Computed values

| Compound | Symmetry | Case | Method | Result |
|---|---|---|---|---|
| MgCs$_2$Br$_4$ | I4/mmm, tetragonal | - | r2SCAN | cell volume per atom 37 Å³ per atom |
| CuGe$_2$As$_3$ | Cm, monoclinic | $\mathrm{S_{As}}$ (next to 2 Cu and 2 Ge), on 1 of 15 sublattice sites | PBEsol | average DOS within approximately ±0.4 eV of the Fermi level 0.193 states/eV per atom |